First-principles data

MgAl2HfO6 (space group P-3m1) by HSE06+D3(BJ) -> calculated electronic band gap 3.28 eV